First-principles data

| Crystal | Symmetry | Functional | Result |
|---|---|---|---|
| trigonal MgH5B | P3m1, No. 156 | r²SCANh | computed minimum direct band gap 6.40 eV; crystallographic density D_x 1.07 g/cm3; energy relative to the most stable decomposition products 76 meV/atom |
| BiMgO2Br | P21/m | HSE | computed bandgap energy 4.39 eV |